Simulation summary

| Formula | Space group | Method | Remark | Result | measured |
|---|---|---|---|---|---|
| monoclinic Y4Cu2S | C2/m | r2SCAN meta-GGA | - | main component V_zz of the EFG tensor at Cu -5.39 ×10²¹ V/m²; electric field gradient asymmetry η at the copper nucleus 0.25; modulus of the copper nuclear quadrupole coupling e²Qq/h 28.7 MHz; Cu NQR frequency ν_NQR (highest line) 14.5 MHz; main component V_zz of the EFG tensor at S -0.81 ×10²¹ V/m²; electric field gradient asymmetry η at the sulfur nucleus 0.23 | - |
| cubic Hf2FeRh | Fm-3m | r2SCAN meta-GGA | - | computed bandgap 0.00 eV | - |
| tetragonal Y2Ni3RuSi4 | P-4m2 | r2SCAN meta-GGA | - | Drude plasma energy ħΩ_p 3.88 eV; root-mean-square Fermi velocity 5.25 ×10⁵ m/s; product of resistivity and mean free path 17.5 ×10⁻¹⁶ Ω m²; minimum unscreened plasma frequency 2.12 eV; highest plasma frequency ω_p in any direction 4.52 eV; product of resistivity and electron mean free path along the most favourable axis 13.1 ×10⁻¹⁶ Ω m² | - |
| triclinic Mn5Nb(PO4)6 | P1 | r2SCAN+U | - | computed direct band gap deformation potential ∂E_g,dir/∂ln V -0.56 eV; logarithmic derivative of the magnetic moment with respect to volume 0.13; bulk modulus B 110 GPa | - |
| tetragonal NbW4Mo5 | P4/mmm | r2SCAN meta-GGA | - | unscreened intraband plasma energy 6.84 eV; smallest eigenvalue of the unscreened plasma frequency tensor 6.16 eV; lowest-energy plasmon 11.95 eV; negative of the ratio of the real to the imaginary part of the permittivity at 633 nm 0.05; solar absorptivity of the opaque material 36 %; visible light transmittance of a 10 nm film 18 % | - |
| Pd15AuSn4 | P4/mmm | r2SCAN meta-GGA | - | mean atomic volume 15.9 Å³ per atom | - |
| monoclinic SrPdZrS3 | P2_1/m | r2SCAN meta-GGA | - | elastic constant C44 39.2 GPa; elastic constant C55 21.7 GPa; elastic constant C66 54.1 GPa; elastic constant C15 -1.7 GPa; elastic constant C25 4.3 GPa; elastic constant C35 12.2 GPa | - |
| triclinic YMnGeO5 | P-1 | r2SCAN+U | - | antiferromagnetic transition temperature 23 K; T_MF 45 K; Curie–Weiss temperature 37 K; magnon bandwidth W 11 meV; speed of the fastest magnons 0.89 km/s; velocity of the slowest spin waves 0.35 km/s | - |
| cubic Zn8TeSe7 | F-43m | r2SCAN shifted to the HSE06 gap | - | α at 589 nm (direct transitions only) 0.00 per μm; maximum theoretical PV efficiency for a 0.5-micrometer-thick absorber (direct absorption only) 18.2 % | - |
| monoclinic Bi3ZrNbO9 | P2_1 | r2SCAN meta-GGA | - | a-axis hole effective mass 1.8 m_e; b-axis hole mass m_h,b 3.8 m_e | - |
| monoclinic Na2SeO3 | P2_1/c | r2SCAN meta-GGA | - | ΔE_f -1.57 eV atom⁻¹ | formation enthalpy -959.62 kJ/mol, or -1.6576 eV/atom (single crystal, 298.15 K, solution calorimetry) |
| rhombohedral TaNb6Ge | R-3m | r2SCAN meta-GGA | - | unscreened intraband plasma energy 3.97 eV; smallest eigenvalue of the unscreened plasma frequency tensor 3.84 eV; lowest-energy plasmon 20.81 eV; negative of the ratio of the real to the imaginary part of the permittivity at 633 nm 0.36; solar absorptivity of the opaque material 35 %; visible light transmittance of a 10 nm film 22 % | - |
| orthorhombic Ca3MnN4 | Pmn2_1 | r2SCAN meta-GGA | elastically unstable | elastic constant C11 133 GPa; elastic constant C12 106 GPa; elastic constant C13 64.5 GPa; elastic constant C22 140 GPa; elastic constant C23 62.0 GPa; elastic constant C33 112 GPa | - |
| orthorhombic BaLaMg6 | Amm2 | r2SCAN meta-GGA | - | product of resistivity and electron mean free path along the least favourable axis 28.9 ×10⁻¹⁶ Ω m² | - |
| triclinic La2MnN3 | P1 | r2SCAN meta-GGA | - | La-5d N(E_F) per eV per La atom 0.080; La-4f N(E_F) per eV per La atom 0.022; Mn-3d N(E_F) per eV per Mn atom 0.26; N-2p N(E_F) per eV per N atom 0.070 | - |
| Hf3NbFe4 | P4/mmm | r2SCAN meta-GGA | - | Drude plasma energy ħΩ_p 3.29 eV; root-mean-square Fermi velocity 3.55 ×10⁵ m/s; product of resistivity and mean free path 17.6 ×10⁻¹⁶ Ω m²; minimum unscreened plasma frequency 3.23 eV; highest plasma frequency ω_p in any direction 3.31 eV; product of resistivity and electron mean free path along the most favourable axis 17.3 ×10⁻¹⁶ Ω m² | - |
| triclinic Hg3In4I4 | P-1 | r2SCAN+rVV10 | - | 5d orbital population per Hg atom (occupied states) 10; occupied Hg 5d band centre relative to the VBM -6.49 eV; 5s orbital population per In atom (occupied states) 1.8; occupied In 5s band centre relative to the VBM -3.72 eV; 5p orbital population per In atom (occupied states) 1.4; 5p orbital population per I atom (occupied states) 5.2 | - |
| orthorhombic Rb2SrF4 | Pbca | r2SCAN meta-GGA | - | average atomic basin volume of rubidium from Bader analysis 27.9 Å3; average atomic basin volume of strontium from Bader analysis 16.8 Å3; average atomic basin volume of fluorine from Bader analysis 19.3 Å3 | - |
| hexagonal LaPd2Cu3 | P6/mmm | r2SCAN meta-GGA | - | width of the hyperbolic region 0.00 eV; interband ε_2 averaged over 800–2500 nm 57 | - |
| orthorhombic MgInCrS4 | Imma | r2SCAN meta-GGA | - | 5s orbital population per In atom (occupied states) 0.9; occupied In 5s band centre relative to the VBM -6.13 eV; 5p orbital population per In atom (occupied states) 1.6; 3d orbital population per Cr atom (occupied states) 4.6; occupied Cr 3d band centre relative to the VBM -1.87 eV; 3p orbital population per S atom (occupied states) 4.9 | - |
| CaSn2F11 | Ibam | HSE06 hybrid DFT | - | computed band gap in the presence of spin-orbit coupling 4.48 eV | - |
| triclinic Mn4O7 | P-1 | r2SCAN+U | - | elastic constant C11 290 GPa; elastic constant C12 132 GPa; elastic constant C13 137 GPa; elastic constant C22 295 GPa; elastic constant C23 118 GPa; elastic constant C33 273 GPa | - |
| orthorhombic V6ZnAl5 | Immm | r2SCAN meta-GGA | - | Drude plasma energy ħΩ_p 2.57 eV; root-mean-square Fermi velocity 3.71 ×10⁵ m/s; product of resistivity and mean free path 31.5 ×10⁻¹⁶ Ω m²; minimum unscreened plasma frequency 2.17 eV; highest plasma frequency ω_p in any direction 3.21 eV; product of resistivity and electron mean free path along the most favourable axis 22.0 ×10⁻¹⁶ Ω m² | - |
| monoclinic La2Rh2Ga | C2/c | r2SCAN meta-GGA | - | elastic constant C46 6.9 GPa | - |